Calculated properties

[r2SCAN+D3(BJ)] NbSn2PtTe2Se6 in P-1: average bond length from Se to its 3 closest atoms = 2.658 Å